First-principles data

When the reaction O-GaMe2* + AcOH → O-GaMe(OAc)* + CH4 (co-reactant's ligand exchange; following O-H* + GaMe3 → O-GaMe2* + CH4; the grafted Ga is bonded to one O and one OH of the surface) on hydroxylated α-cristobalite SiO2(101) (single silanols, 4.9 OH/nm²) (1.63 nm² cell) is calculated with rev-vdW-DF2//r²SCAN+rVV10 (remark: r2SCAN+rVV10 missed its lab check on barriers), the Ea (from the adsorbed state) is 0.72 eV, the saddle-point energy relative to the reactant asymptote is -0.21 eV and the activation barrier for the reverse reaction, starting from the adsorbed products is 0.85 eV.